DFT results

the (1 1 0) HfH<sub>2</sub>Se<sub>2</sub> surface (C2/m) (13.2 Å film) was studied in HSE06, where its calculated smallest direct gap equals 1.849 eV.
A slab model of the (110) surface of Pb<sub>3</sub>S<sub>2</sub>I<sub>2</sub> (about 12 Å thick (on the ordered crystal's own axes), with Ge for the outermost Pb) was studied in HSEsol, where its calculated smallest direct gap equals 2.573 eV.
MgLiKO<sub>2</sub> (C2/m) was studied in HSE06, where its calculated smallest direct gap equals 5.168 eV.
Within HSE06, the (0 0 1) MgCaS<sub>2</sub> surface (Cmcm) (13.7 Å film) is found to have a calculated smallest direct gap of 4.251 eV.
GeS<sub>2</sub> (Fdd2) was studied in r²SCAN (remark: doubtful: it relaxed to a cell whose proportions differ from the given one's by over 8%), where its calculated smallest direct gap equals 2.889 eV.
A slab model of the (100) surface of CdCsAs (about 9 Å thick (on the ordered crystal's own axes)) was studied in r²SCAN, where its calculated smallest direct gap equals 0.854 eV.
Within HSE06, the (1 0 0) ZrS<sub>2</sub> surface (P2<sub>1</sub>/m) (9.6 Å film) is found to have a calculated smallest direct gap of 2.021 eV.
A free-standing 2D crystal of PtSSe (C2/m) (4 layers) was studied in HSE12, where its calculated smallest direct gap equals 1.606 eV.
the (0 0 1) SnGe<sub>5</sub> surface (P2<sub>1</sub>/m) (10.1 Å film, hydrogen-capped) was studied in HSE06, where its calculated smallest direct gap equals 0.581 eV.
Within optPBE-vdW, a free-standing 2D crystal of GaIn<sub>5</sub>Se<sub>3</sub>S<sub>3</sub> (Cm) (1 layer) is found to have a calculated smallest direct gap of 1.711 eV.
the (0 1 0) Hg<sub>3</sub>CdMgTe<sub>5</sub> surface (Imm2) (4.6 Å film) was studied in HSE06, where its calculated smallest direct gap equals 2.199 eV.
Within GW (G0W0 from r²SCAN), the (100) surface of Ga3PAs2 (C2) (5.9 Å film) is found to have a calculated smallest direct gap of 1.349 eV.
Within PBEsol, CuLaSrTe<sub>3</sub> (P2<sub>1</sub>/m) is found to have a calculated smallest direct gap of 0.372 eV.
In2GaPSb2 (I-4m2) was studied in HISS, where its calculated smallest direct gap equals 0.608 eV and its hole mass (harmonic mean over directions) equals 0.103 m_e.
Within HSE06, the (1 0 0) CuRbO<sub>2</sub> surface (C2/c) (9.6 Å film) is found to have a calculated smallest direct gap of 2.133 eV.
Within HISS+SOC, a free-standing 2D crystal of GaInSeTe (P6<sub>3</sub>mc) (2 layers) is found to have a calculated smallest direct gap of 2.022 eV.
BiTl<sub>5</sub>Te<sub>4</sub> (C2/m) was studied in HSE06, where its calculated smallest direct gap equals 0.845 eV.
Within HSE06, the (11-20) Al<sub>2</sub>SrAs<sub>2</sub> surface (P6<sub>3</sub>/mmc) (4.0 Å film) is found to have a calculated smallest direct gap of 1.264 eV.
Within WC, pyrite-type MgTe<sub>2</sub> (Pa-3) is found to have a calculated smallest direct gap of 1.109 eV.
Within mBEEF, the (10-10) CdPb<sub>2</sub>Se<sub>3</sub> surface (P-3m1) (3.6 Å film) is found to have a calculated smallest direct gap of 1.037 eV.
PdCo2Ta4Se12 (C2/m) was studied in HSE06+D3(BJ), where its calculated smallest direct gap equals 0.286 eV.
the (0 1 0) ordered Sn<sub>0.25</sub>Si<sub>0.25</sub>Ge<sub>0.5</sub> surface (Pmc2<sub>1</sub>) (21.3 Å film, hydrogen-capped) was studied in vdW-DF2, where its calculated smallest direct gap equals 0.306 eV.
Within HISS, the (100) surface of ScIn3GaN5 (Imm2) (3.4 Å film) (remark: doubtful: the cells may differ in a second way, such as a distortion that only some of them made, so their differences needn't come from the stated change) is found to have a calculated smallest direct gap of 2.535 eV.
the (0 1 0) InLaO<sub>3</sub> surface (P2<sub>1</sub>/m) (6.1 Å film) was studied in HSE06, where its calculated smallest direct gap equals 3.919 eV.
The (010) surface of TlAuI6 (C2/m) (11.2 Å film) was studied in HSE06, where its calculated smallest direct gap equals 2.145 eV.
the (0 1 0) GaIn<sub>2</sub>ScN<sub>4</sub> surface (Cm) (8.0 Å film) was studied in HSE06 (remark: doubtful: the k-mesh, or the interpolation on it, may be too coarse), where its calculated smallest direct gap equals 0.251 eV.
Within HSE06, the (100) surface of CuInTe2 (Pmn21) (8.8 Å film) is found to have a calculated smallest direct gap of 1.318 eV. When bulk CuInTe2 (chalcopyrite, I-42d) is measured, the band gap is 0.95 eV (298 K).
the (0 1 0) SrSbS<sub>2</sub>I surface (P2<sub>1</sub>/m) (15.7 Å film) was studied in r²SCAN, where its calculated smallest direct gap equals 2.185 eV.
The (001) surface of Ca2ZnO3 (Immm) (14.5 Å film) was studied in vdW-DF3-opt2, where its calculated smallest direct gap equals 1.231 eV.
Within GW (G0W0 from r²SCAN), the (0 0 1) cotunnite PbCl<sub>2</sub> surface (Pnma) (10.0 Å film) is found to have a calculated smallest direct gap of 4.822 eV. Experimentally, bulk PbCl2 (orthorhombic, Pnma) has a band gap of 4.86 eV (5 K, from n=1 and n=2 excitons, assumed hydrogenic, exciton series).
Within HSE06, the (1 0 0) HgAg<sub>2</sub>SiSe<sub>4</sub> surface (I-42m) (5.8 Å film) is found to have a calculated smallest direct gap of 2.118 eV.
Within HISS, the (11-20) Mg<sub>5</sub>SrP<sub>4</sub> surface (P-3m1) (6.3 Å film) is found to have a calculated smallest direct gap of 1.906 eV.